DFT results

| crystal | symmetry | method | remark | energy of mixing from Sn and Ge in the I41/amd structure [meV/atom] |
|---|---|---|---|---|
| ordered Sn0.25Ge0.75 | #122 | PBE | doubtful: the cell and its end members may not have kept one structure | 17.47 |